Calculated properties

DFT-PBEsol predicts that silver lithium niobium oxide (AgLiNb2O6) [R3] has a calculated Eg (direct) of 2.136 eV.